Calculated properties

InSbSeS2 (P3m1) by HSE06+D3 (remark: with a line 96% as strong at 53 cm⁻¹) → HSE06 main Raman peak position in the region above 50 cm⁻¹ 297 cm^-1
ScGeTe3 (R-3) by HSE06+D3 (remark: relaxed again to a c axis 7% shorter than its try's, with a line 67% as strong at 121 cm⁻¹) → HSE06 main Raman peak position in the region above 50 cm⁻¹ 144 cm^-1
monoclinic BaZnP2Se6 (P21) by HSE06 (remark: relaxed again to a volume 9% larger than its try's) → HSE06 main Raman peak position in the region above 50 cm⁻¹ 223 cm^-1, HSE06 Raman efficiency of the most intense line above 50 cm⁻¹ 1137.2 10⁻⁹ per cm and steradian, HSE06 Raman efficiency summed over all non-longitudinal modes above 50 cm⁻¹ 4422.6 10⁻⁹ per cm and steradian, integrated intensity of the strongest Raman mode normalized to the total spectral area, calculated with HSE06 26 %, frequency of the highest optical mode at Γ calculated with the HSE06 hybrid functional, neglecting LO–TO splitting 497 cm^-1
rhombohedral RbPrS2 (R-3m) by HSE06 → HSE06 main Raman peak position in the region above 50 cm⁻¹ 201 cm^-1, HSE06 Raman efficiency of the most intense line above 50 cm⁻¹ 244.1 10⁻⁹ per cm and steradian, HSE06 Raman efficiency summed over all non-longitudinal modes above 50 cm⁻¹ 283.4 10⁻⁹ per cm and steradian, integrated intensity of the strongest Raman mode normalized to the total spectral area, calculated with HSE06 86 %, frequency of the highest optical mode at Γ calculated with the HSE06 hybrid functional, neglecting LO–TO splitting 255 cm^-1